When ordered Cd0.5Hg0.5O (space group Pmmn, No. 59) is calculated with mBEEF (remark: doubtful: it includes the strain energy of another functional's geometry), the enthalpy of mixing ΔH_mix from the Pnma end members HgO and CdO is 112.6 meV per atom.
We ran r2SCAN+D3(BJ) on ordered Cd0.625Hg0.375O (space group P1, No. 1) and found that its enthalpy of mixing ΔH_mix from the Pnma end members HgO and CdO is 20.39 meV per atom.
When ordered Cd0.375Hg0.625O (space group P1, No. 1) is calculated with rev-vdW-DF2, the enthalpy of mixing ΔH_mix from the Pnma end members HgO and CdO is 7.081 meV per atom.